DFT results

TASK predicts that trigonal indium bismuth selenide In2Bi2Se5 (space group P-3m1, #164) has a calculated band gap of 0.00 eV.